First-principles data

With DFT (PBEsol), we obtain for tetragonal BaFe₂As₂ a mean density of states in a window of roughly ±0.2 eV centred on E_F of 0.628 states/eV per atom.
With DFT (PBEsol), we obtain for a (100) slab of TaMo (Cmmm, #65) (thickness t = 9.6 Å) a mean density of states in a window of roughly ±0.2 eV centred on E_F of 1.237 states/eV per atom.